Relaxed structures from a DFT study of Mn(MeCp)(CO)3 adsorbed on hydroxylated α-Al2O3(0001), with 15.3 bridging OH per nm²

They can include metastable forms and reference structures, such as a clean host or a free molecule. Learned potentials proposed many of the starting structures, and made any amorphous part.

A slab (Al49C9H28MnO87), relaxed in r2SCAN+rVV10 with the first 35 atoms held:
174
Lattice="12.5758 0 0 -6.2879 10.891 0 0 0 28" pbc="T T F"
Al 0.001 0 5
Al 8.085 1.556 5
Al 3.594 3.112 5
Al -0.897 4.668 5
Al 7.187 6.224 5
Al 2.696 7.78 5
Al -1.796 9.335 5
O 11.002 0.59 5.137
O 1.299 1.069 5.137
O 3.871 1.453 5.137
O 6.511 2.146 5.137
O 9.383 2.625 5.137
O -0.621 3.009 5.137
O 2.019 3.702 5.137
O 4.892 4.181 5.137
O 7.464 4.565 5.137
O -2.472 5.258 5.137
O 0.401 5.737 5.137
O 2.972 6.121 5.137
O 5.612 6.814 5.137
O -4.091 7.293 5.137
O -1.519 7.677 5.137
O 1.121 8.369 5.137
O 3.994 8.848 5.137
O 6.565 9.233 5.137
O -3.37 9.925 5.137
O -0.498 10.404 5.137
O 2.074 10.789 5.137
Al 5.391 1.038 6.002
Al 0.899 2.594 6.002
Al 8.984 4.149 6.002
Al 4.492 5.705 6.002
Al 0.001 7.261 6.002
Al -4.49 8.817 6.002
Al 3.594 10.373 6.002
Al 2.695 0.519 6.281
Al 10.78 2.075 6.28
Al 6.288 3.631 6.281
Al 1.797 5.187 6.281
Al -2.694 6.743 6.281
Al 5.39 8.298 6.281
Al 0.899 9.854 6.281
O 4.276 0.066 7.281
O 6.789 0.56 7.279
O 9.598 0.933 7.278
O -0.217 1.621 7.28
O 2.297 2.114 7.276
O 5.107 2.489 7.279
O 7.867 3.177 7.282
O 10.381 3.671 7.279
O 0.613 4.045 7.277
O 3.378 4.734 7.278
O 5.891 5.226 7.277
O 8.699 5.6 7.279
O -1.115 6.289 7.281
O 1.398 6.783 7.278
O 4.208 7.156 7.279
O 6.971 7.845 7.28
O -3.092 8.338 7.278
O -0.283 8.713 7.28
O 2.479 9.4 7.282
O 4.992 9.893 7.279
O -4.775 10.267 7.279
Al 8.087 1.554 8.148
Al 3.593 3.112 8.148
Al 7.186 6.223 8.15
Al -0.897 4.667 8.151
Al 2.696 7.776 8.153
Al -1.796 9.334 8.151
Al -6.286 10.89 8.152
Al 5.385 1.04 8.611
Al 0.895 2.592 8.61
Al 8.98 4.151 8.611
Al 4.489 5.706 8.612
Al -0.002 7.262 8.611
Al -4.494 8.819 8.613
Al 3.593 10.37 8.611
O 8.361 0.121 9.462
O 11.184 0.477 9.467
O 1.108 0.959 9.46
O 3.867 1.676 9.463
O 6.69 2.032 9.479
O 9.197 2.52 9.465
O -0.623 3.234 9.462
O 2.202 3.594 9.456
O 4.705 4.075 9.465
O 7.462 4.788 9.466
O -2.29 5.146 9.471
O 0.212 5.633 9.467
O 2.967 6.342 9.461
O 5.8 6.702 9.463
O 8.301 7.189 9.467
O -1.52 7.903 9.464
O 1.305 8.256 9.47
O 3.805 8.741 9.469
O 6.563 9.454 9.466
O -3.187 9.814 9.47
O -0.683 10.303 9.468
Al 2.689 0.518 10.392
Al 10.784 2.073 10.384
Al 6.284 3.631 10.392
Al 1.796 5.183 10.385
Al -2.692 6.745 10.387
Al 5.39 8.295 10.392
Al 0.902 9.852 10.38
Al 12.553 0.017 10.726
Al 8.069 1.575 10.715
Al 3.564 3.126 10.713
Al -0.922 4.689 10.723
Al 7.166 6.246 10.718
Al 2.674 7.795 10.728
Al -1.817 9.362 10.722
O 6.96 0.443 11.63
H 4.8 0.635 11.637
O 9.607 1.102 11.567
O -0.422 1.543 11.624
O 2.417 2.005 11.566
H 0.338 2.151 11.637
O 5.099 2.662 11.587
O 7.669 3.102 11.621
O -2.044 3.555 11.613
H 8.42 3.72 11.645
O 0.618 4.214 11.567
O 3.166 4.644 11.627
O 6.034 5.114 11.599
O 8.705 5.771 11.575
O -1.321 6.212 11.63
O 1.552 6.664 11.616
H -0.564 6.822 11.649
O 4.219 7.316 11.555
O 6.763 7.762 11.63
O -2.936 8.227 11.616
O -0.273 8.884 11.567
O 2.274 9.322 11.629
O 5.134 9.779 11.605
H 3.041 9.921 11.645
O -4.771 10.434 11.575
O -2.219 10.884 11.628
H 3.918 5.26 11.65
H 7.509 8.384 11.658
H 7.42 0.101 12.402
H -1.635 3.262 12.43
H 1.952 6.375 12.44
H -2.526 7.936 12.434
H 5.497 9.492 12.446
H 9.785 1.356 12.473
H 2.674 1.784 12.463
H 5.172 2.982 12.49
H 0.791 4.466 12.473
H 6.39 4.859 12.452
H 8.861 6.067 12.471
H 4.423 7.443 12.481
H -0.1 9.142 12.471
H -4.6 10.696 12.48
H 6.906 2.212 13.455
H -1.091 10.867 13.818
O 4.642 5.622 14.406
O 2.771 1.682 14.494
C 6.785 2.197 14.531
H 0.203 10.034 14.7
C -0.62 10.751 14.795
C 3.689 2.237 14.926
C 4.819 4.578 14.864
H 7.715 4.137 15.132
C 6.203 1.154 15.312
C 7.234 3.215 15.423
H -1.35 10.323 15.483
Mn 5.115 3.002 15.633
C 6.284 1.545 16.677
C 6.927 2.819 16.746
C 4.207 3.5 17.071
H 5.921 0.97 17.515
H 7.13 3.38 17.644
O 3.636 3.809 18.023
